Compound & Case & Theory & Remark & Result \\
\hline
amorphous oxide of Ga and Zn in the atomic ratio 2:1 & Ga atom (bonded to 4 O; to 5 O without the defect; 3.34 Å from the defect) at interstitial H (charge +1; as a hydroxyl; nearest metals Ga at 2.4 Å, Zn at 2.4 Å, Ga at 2.6 Å, Ga at 3.1 Å and Ga at 3.3 Å) & LAK on r2SCAN geometries & such values missed their lab check; a learned potential made the glass; the sign means little, as η is near 1 & nuclear quadrupole coupling constant C_Q of ⁷¹Ga -6.5 MHz \\
rock salt AlN with Be on 4.17% of the cation sites and Si on 4.17% of the cation sites & stress-free, one quasi-random Al44Be2Si2N48 cell & r2SCAN+rVV10 & - & effective coordination number of aluminum 6.0; average bond distance of Al to its bonded neighbors 2.012 Å; effective coordination number of silicon 5.9; average bond distance of Si to its bonded neighbors 1.931 Å; effective coordination number of beryllium 3.9; average bond distance of Be to its bonded neighbors 1.852 Å \\